When orthorhombic S5 Ta1 Y2 (Pnnm, no. 58) is calculated with r²SCAN+rVV10, the calculated density is 5.42 g cm⁻³, the decomposition energy ΔE_d (compound minus competing phases) is 88 meV per atom and the cohesive energy is 5.93 eV per atom. When rhombohedral ordered Sr0.5Ca2.5MnAsF5 (R-3m, no. 166) is calculated with r²SCAN+U, the bulk elastic modulus is 69 GPa.